Computed values

Calculations on SnSi3O8 (space group C2/m, no. 12) with DFT-r2SCAN yield a calculated VBM–CBM gap of 3.86 eV. Calculations on Zr5CrN6 (space group Pmmm, no. 47) with PET-OMat-S (machine-learned potential) yield a modulus of rigidity (Hill average) of 124.5 GPa, a Young's modulus E in the Hill approximation of 316.3 GPa, a Poisson's ratio (Voigt–Reuss–Hill average) of 0.271, a polycrystalline longitudinal sound velocity of 7.512 km/s, a vt (polycrystal) of 4.212 km/s and a θD^el of 615.1 K.